{"compound": "tetragonal SrCa2Cd", "space_group": "P4mm", "method": "DFT (PBEsol)", "elastic constant C33 [GPa]": 25.69, "elastic constant C44 [GPa]": 16.41, "Drude plasma energy (mean over directions) [eV]": 3.592, "Drude plasma energy (in the basal plane) [eV]": 3.587, "Drude plasma energy (along c) [eV]": 3.602, "resistivity times mean free path, ρλ (mean over directions) [10⁻¹⁶ Ω m²]": 18.30}
{"compound": "trigonal InAl5N6", "space_group": "P31m", "method": "DFT (PBEsol)", "elastic constant C33 [GPa]": 348.0, "elastic constant C44 [GPa]": 96.19, "Poisson's ratio (Hill average)": 0.264, "Vickers hardness (empirical estimate) [GPa]": 16.07, "longitudinal speed of sound in a polycrystal [km/s]": 8.966, "transverse speed of sound in a polycrystal [km/s]": 5.075}
{"compound": "rhombohedral BaAl2SnO6", "space_group": "R-3", "method": "DFT (PBEsol)", "elastic constant C33 [GPa]": 186.7, "elastic constant C44 [GPa]": 24.89, "highest zone-centre vibration of the computed cell [cm⁻¹]": 618.6, "Poisson's ratio (Hill average)": 0.290, "longitudinal speed of sound in a polycrystal [km/s]": 6.186, "transverse speed of sound in a polycrystal [km/s]": 3.364}
{"compound": "trigonal Cu2ThSb2", "space_group": "P-3m1", "method": "DFT (PBEsol)", "elastic constant C33 [GPa]": 129.9, "elastic constant C44 [GPa]": 1.44, "Poisson's ratio (Hill average)": 0.404}
{"compound": "Na2HfSO6", "space_group": "R-3", "method": "DFT (PBEsol)", "elastic constant C33 [GPa]": 302.6, "elastic constant C44 [GPa]": 90.85, "Poisson's ratio (Hill average)": 0.264, "longitudinal speed of sound in a polycrystal [km/s]": 7.240, "transverse speed of sound in a polycrystal [km/s]": 4.101, "elastic Debye temperature [K]": 629.1}
{"compound": "trigonal Ta2MoWC2", "space_group": "P3m1", "method": "DFT (PBEsol)", "elastic constant C33 [GPa]": 520.3, "elastic constant C44 [GPa]": 146.4, "Drude plasma energy (mean over directions) [eV]": 5.305, "Drude plasma energy (in the basal plane) [eV]": 5.244, "Drude plasma energy (along c) [eV]": 5.423, "resistivity times mean free path, ρλ (mean over directions) [10⁻¹⁶ Ω m²]": 11.12}
{"compound": "trigonal Ni2AlSi2", "space_group": "P-3m1", "method": "HSE06 hybrid DFT", "elastic constant C33 [GPa]": 331.0, "elastic constant C44 [GPa]": 50.95, "Poisson's ratio (Hill average)": 0.328, "longitudinal speed of sound in a polycrystal [km/s]": 6.931, "transverse speed of sound in a polycrystal [km/s]": 3.505, "elastic Debye temperature [K]": 504.3}
{"compound": "tetragonal YSc2InN4", "space_group": "I4/mmm", "method": "DFT (PBEsol)", "elastic constant C33 [GPa]": 340.2, "elastic constant C44 [GPa]": 126.3, "Poisson's ratio (Hill average)": 0.234, "longitudinal speed of sound in a polycrystal [km/s]": 7.755, "transverse speed of sound in a polycrystal [km/s]": 4.567, "elastic Debye temperature [K]": 651.3}
{"compound": "hexagonal ZrNiZnAl", "space_group": "P-6m2", "method": "DFT (PBEsol)", "elastic constant C33 [GPa]": 240.5, "elastic constant C44 [GPa]": 72.10, "Poisson's ratio (Hill average)": 0.275, "longitudinal speed of sound in a polycrystal [km/s]": 5.968, "transverse speed of sound in a polycrystal [km/s]": 3.327, "elastic Debye temperature [K]": 445.4}
{"compound": "tetragonal RhIn2", "space_group": "I4/mcm", "method": "DFT (PBEsol)", "elastic constant C33 [GPa]": 159.8, "elastic constant C44 [GPa]": 46.73, "Poisson's ratio (Hill average)": 0.314, "longitudinal speed of sound in a polycrystal [km/s]": 3.981, "transverse speed of sound in a polycrystal [km/s]": 2.073, "elastic Debye temperature [K]": 256.5}
{"compound": "hexagonal Ti6BSb2", "space_group": "P-62m", "method": "HSE06 hybrid DFT", "elastic constant C33 [GPa]": 220.2, "elastic constant C44 [GPa]": 99.44, "Poisson's ratio (Hill average)": 0.233, "longitudinal speed of sound in a polycrystal [km/s]": 6.535, "transverse speed of sound in a polycrystal [km/s]": 3.855, "elastic Debye temperature [K]": 500.2}
{"compound": "hexagonal Sc2N", "space_group": "P63mc", "method": "HSE06 hybrid DFT", "elastic constant C33 [GPa]": 212.0, "elastic constant C44 [GPa]": 37.40, "Poisson's ratio (Hill average)": 0.266, "longitudinal speed of sound in a polycrystal [km/s]": 7.312, "transverse speed of sound in a polycrystal [km/s]": 4.126, "elastic Debye temperature [K]": 542.8}